Calculated properties

A C atom (in C6H16HfN2; bonded to 3 H and C; one of 2 alike) of the adsorbed product of the step O-H* + O-Hf(NEtMe)3* → (O)2Hf(NEtMe)2* + HNEtMe (earlier: Hf(NEtMe)4 binds at O-H and loses NEtMe as HNEtMe) on OH-terminated α-cristobalite SiO<sub>2</sub>(101) bearing 4.9 single Si–OH groups per square nanometer (coverage 0.61 × 10¹⁴ cm⁻²) was studied in PBEsol ΔSCF on r2SCAN+rVV10 geometries (remark: not checked against measurements; the product may have lower forms), where its C 1s XPS chemical shift with respect to C bonded to 3 H and one C in gaseous tetrakis(ethylmethylamido)hafnium equals 0.00 eV. Within r2SCAN+rVV10//rev-vdW-DF2, Co(tmeda)Cl2 adsorbed on Co(0001) (tmeda: tetramethylethylenediamine) (remark: the same calculation in rev-vdW-DF2 missed its lab check; a bond is so stretched that an adsorbate may be little more than its pieces; some starts fell apart, so it may be short-lived) is found to have an adsorption energy E<sub>ads</sub> (negative = bound) of -3.31 eV and a formation energy E<sub>f</sub> with respect to solid cobalt and gaseous CH<sub>4</sub>, NH<sub>3</sub>, HCl and H<sub>2</sub> of 1.70 eV. Within r²SCAN, a Zn atom (neighbours O at 1.96, 2.04, 2.08 and 2.09 Å; H at 1.73 Å; nearest metal Zn at 2.60 Å; 1.73 Å from the defect) at interstitial H (charge -1; as H on metal; nearest metals Zn at 1.7 Å, Zn at 1.7 Å, Zn at 1.8 Å, Zn at 2.8 Å and In at 3.2 Å) in non-crystalline In-Zn oxide of metal composition In:Zn = 1:2 (remark: such values missed their lab check; a learned potential made the glass; it may ionize in a larger cell; usually not the lowest form at this charge) is found to have a C_Q(⁶⁷Zn) of 18.4 MHz and a quadrupolar asymmetry of 0.82. Within RPBE//r2SCAN+rVV10, the etch step *Ga + *NH2 + HF(g) → *Ga-F + NH3(g) (HF turning NH2 into NH3) on GaN(10-10) surface with one NH<sub>2</sub> on every surface Ga atom and one H on every surface N atom (computational cell spanning 0.99 nm² in the surface plane) (remark: not checked against measurements; a barrierless path may exist; a higher saddle may lie on the way; the saddle covers only a later part of the step; the saddle covers only part of the step) is found to have a transition-state energy relative to the adsorbed products of 0.99 eV. substitutional N on the O site in amorphous In-Zn-O (In:Zn = 1:3) (O site originally coordinated by two Zn at 1.92 and 2.15 Å and two In at 2.17 and 2.43 Å) was studied in HISS (remark: a learned potential made the glass; not checked against measurements, and a related check on crystals missed; one site in one model; includes a lasting rearrangement of the glass), where its transition level ε(+1/-1) measured down from the CBM equals 1.08 eV and its transition level ε(+1/-1) measured from the VBM equals 1.87 eV. Within r2SCAN+rVV10, one H2O molecule in a-SiC:H with 42 at.% H (modeled as Si<sub>40</sub>C<sub>44</sub>H<sub>60</sub>) (at rest in the lowest-energy site of one cell, centered 2.45 Å from the nearest atom of the pristine glass, shortest H–H contact 1.74 Å) (remark: the glass is a bond-switching model) is found to have a net charge of the molecule from Bader analysis of -0.03 e, a maximum bond length in the molecule of 0.973 Å, a maximum atomic displacement of the glass of 0.17 Å and an energy cost of deforming the glass of 0.07 eV. Within harmonic transition-state theory on optB88-vdW//rev-vdW-DF2, the surface reaction CHCHC_ads → CHC_ads + CH_ads on tetragonal MoSi<sub>2</sub>(112), Si termination (remark: the same calculation in rev-vdW-DF2 missed its lab check on barriers; the surface itself rearranges; a much lower path may exist) is found to have a 300 °C reverse rate constant per site at unit coverages, log10(k/s⁻¹) of -7.0. Within r²SCAN, a Ga atom (neighbours O at 1.86, 1.86 and 1.87 Å; nearest metal Zn at 2.96 Å; 1.63 Å from the defect) with the most spin in its sphere at an O vacancy (charge +1; the missing O was bonded to 2 Ga and 1 Zn; nearest metals Ga at 1.6 Å, Zn at 2.0 Å, Ga at 2.9 Å, Zn at 3.0 Å and Ga at 3.4 Å) in non-crystalline Ga-Zn oxide of metal composition Ga:Zn = 1:5 (remark: a learned potential made the glass; this form is never the stable one in HSE06) is found to have a s-channel spin population in the atom's projector augmented-wave sphere of 0.100 electrons, a p-orbital spin population in the atom's PAW sphere of 0.105 electrons and a d spin density integrated over the atom's PAW sphere of 0.008 electrons. Within scalar-relativistic Hartree-Fock, an isolated neutral Kr–Au atom pair (lowest state identified, atoms colliding head-on, vs. initial relative kinetic energy) (remark: not checked against measurements) is found to have a r<sub>min</sub>(E = 1000 eV) of 0.708 Å and a r<sub>min</sub>(E = 3000 eV) of 0.517 Å. Within rev-vdW-DF2//r2SCAN+rVV10, the reaction [CHO2]* + Mo(CO)6 → [CHO2]Mo(CO)5* + CO at a full inhibitor layer of HCOOH (bound by HCOOH + NH2* → CHO2* + NH3; 4.3 per nm²) on NH<sub>2</sub>/NH-terminated amorphous Si<sub>3</sub>N<sub>4</sub> (4.3 NH<sub>2</sub>/nm², 4.3 NH/nm²) (cell footprint 1.16 nm²) (remark: not checked against measurements; its edge-sharing tetrahedra may be unusually reactive; one patch of a glass that a learned potential made; the separated products may be too high; the slab has a lower form) is found to have a net reaction energy with reactants and products at infinite separation of 0.60 eV. Within ωB97M-V//r2SCAN+rVV10, the etch step (*Si)SiF3 → *SiF + SiF2(g) (SiF2 leaving) on Si(111) capped by a monolayer of H, one on each topmost Si (simulation cell with a 1.15 nm² cross-section parallel to the surface) (remark: r2SCAN+rVV10 missed its lab check on barriers) is found to have an activation energy of 2.13 eV, an E<sub>TS</sub> − E<sub>products</sub>(ads) of 0.37 eV and an overall activation energy with desorption included, taken as the largest climb from any state to a later one of 2.13 eV. Within HSE, the H–F complex (H<sub>i</sub>–F<sub>i</sub>) in bixbyite In<sub>2</sub>O<sub>3</sub> (space group Ia-3, no. 206) (charge +1, spin 1/2, about C1 symmetry, nucleus: F with 3 In at 2.14 to 2.40 Å and 1 O at 2.43 Å, part of the defect, 4.72 Å from the atom with the most spin) (remark: the defect's images may have set the spin's place) is found to have a Voronoi spin population of the atom of 0.021 electrons and a p-orbital spin population in the atom's PAW sphere of 0.021 electrons. Within r2SCAN+rVV10, the ferroelectric orthorhombic phase of HfO<sub>2</sub> with 25% Zr on cation sites, the dopants filling neighbouring cation layers perpendicular to [100] one after another (zero stress, Hf<sub>24</sub>Zr<sub>8</sub>O<sub>64</sub> supercell, homogeneous polarization switching via the tetragonal phase) (remark: this method missed its lab check; real films switch at far lower fields) is found to have an intrinsic coercive field from max. dE/dP along the path, forward switching of 17.3 MV/cm and an intrinsic switching field from the maximum slope of the energy path, backward of 17.1 MV/cm. Within LAK on r2SCAN geometries, a Ga atom (bonded to 4 O at 1.82 to 1.86 Å) in amorphous phase of In-Ga-Zn-O with 1:1:2 cation stoichiometry (quenched sample no. 5, free of defects) (remark: such values missed their lab check; a learned potential made the glass) is found to have a ⁷¹Ga C_Q of 10.3 MHz. Within DD-RSH-CAM, C at the Te position in rhombohedral Sb<sub>2</sub>Te<sub>3</sub> (substitutional on Wyckoff letter c (multiplicity 6), antimony coordination number 3, mean neighbour distance 3.00 Å) (remark: a further charge may be stable; this method missed its lab check) is found to have a highest stable charge q of 0.00 e and a lowest stable charge state of -2 e. Within LAK on r2SCAN geometries, an O atom (bonded to 1 In, 2 Ga and 1 Zn at 1.90 to 2.18 Å) in amorphous InGaZnO4 (cooled at 3 K/ps) (defect-free, quenched sample 1) (remark: such values missed their lab check; a learned potential made the glass) is found to have a C_Q (e²qQ/h) of ¹⁷O of -2.40 MHz. aniline adsorbed on bare NiSi(010), in the setting Pnma, whose b is the shortest axis (adsorbed without dissociation, 0.89/nm²) was studied in vdW-DF2 (remark: not checked against measurements; the thin slab distorts; the surface is metastable, as it has a lower form), where its adsorption energy (negative if bound) equals -0.14 eV. the gas-phase ion-pair formation e⁻ + Et2S2 → CH3CH2SSCH2CH2⁺ (rearranged) + H⁻ + e⁻ (parent molecule: diethyl disulfide) was studied in PBE0-D3(BJ)//ωB97X-D3(BJ) (remark: not checked against measurements), where its E<sub>th</sub> (thermochemical, 0 K) equals 9.77 eV. 12.5 cat.% Y-doped monoclinic (P21/c) HfO<sub>2</sub> with charge-compensating vacancies on 3.12% of the oxygen sites and the dopants filling consecutive cation planes perpendicular to the c axis of the polar phase (no applied stress or strain, modeled with a Hf<sub>28</sub>Y<sub>4</sub>O<sub>62</sub> cell) was studied in r2SCAN+rVV10 (remark: not checked against measurements), where its calculated band gap (counting any defect levels) equals 4.30 eV. the surface reaction SiH(ads) → H(ads) + Si(ads) on Mo(111) was studied in rev-vdW-DF2 (remark: not checked against measurements), where its reaction energy for separately adsorbed reactants and products equals -0.44 eV. Within HSE, W substituting for Ga, with H added, near the a-Al<sub>2</sub>O<sub>3</sub>/a-InGa<sub>3</sub>Zn<sub>2</sub>O<sub>8</sub> interface (d<sub>int</sub> = 0.6 Å (in a-InGa<sub>3</sub>Zn<sub>2</sub>O<sub>8</sub>, from interface #1)) (remark: one site in one model; includes a wider rearrangement of the stack; not checked against measurements) is found to have an energy released on binding a free H atom, with the defect in charge state +2 both before and after of 2.67 eV and an energy released on binding a free H atom, with the defect in charge state +1 both before and after of 2.47 eV. Within RPBE, CO adsorbed on θ-TaN(0001), with a full layer of NH in the places of the next N (coverage 1.12 per nm², intact) (remark: an idealized termination; a bond of the surface opens) is found to have a shortest C-N bond length between adsorbate and surface of 1.23 Å. Within LC-ωPBE-D3(BJ)/SMD//B3LYP-D4, Si(OH)F<sub>2</sub>-H oxidation at the Si-H bond (oxidant: HO<sub>2</sub>⁻, solvent: water) (with 3 extra water molecules treated explicitly, 1 mol L⁻¹ etchant, oxidation via a multistep mechanism) (remark: this method missed its lab check; the vibrations don't confirm a saddle) is found to have a free energy of the Si–O bond-forming transition state TS1 relative to the isolated reactants at 25 °C of 26.8 kJ/mol. Within PBEsol + dilute-defect thermodynamics, Al<sub>5</sub>W (space group P6<sub>3</sub>22, no. 182) (off-stoichiometric, +0.2 at.% W) (remark: the same calculation in r2SCAN missed its lab check on diffusion in compounds; a lower path may exist; may depend on the cell's size) is found to have a Q<sub>eff</sub> (E<sub>f</sub> + E<sub>m</sub>) for diffusion via W interstitials, ⊥ c, 300 °C of 5.65 eV.